Simulation summary

Crystal  Space group  System  lab value  Theory  Remark  Result
Na3MnCPO7  P21/m  -1% uniaxial strain along [001]  -  PBEsol  -  mean electron effective mass 0.53 electron masses
GeTe  P63/mmc  on the lattice of SnTe  -  optB86b-vdW  -  mean electron effective mass 0.13 electron masses
GeNi2  P63/mmc, no. 194  -  GeNi2 (Pnma): formation enthalpy = -26.3 kcal/mol, or -0.38 eV/atom (298 K)  PW91  doubtful: it includes the strain energy of another functional's geometry  formation energy -0.20 eV per atom
O4TiV  P21/c, no. 14  +0.5% (001) biaxial strain  -  MACE-MPA-0 (machine-learned potential)  -  energy relative to the unstrained cell 0.500 meV/atom; mean in-plane stress, positive in tension 1.504 GPa